Computed values

| Compound | System | Theory | Remark | Thermodynamic charge-state transition energy (0/-1) measured from the valence band top of amorphous HfO2 [eV] |
|---|---|---|---|---|
| an O vacancy with added H near the interface of amorphous HfO2 on amorphous SiO2 | 5.5 Å into the amorphous SiO2 from interface 1 | TASK | one site in one model; a metastable level in HSE06; the passivant doesn't stay bonded at the defect; its depth differs with its charge; the same calculation in HSE06 missed its lab check | 2.53 |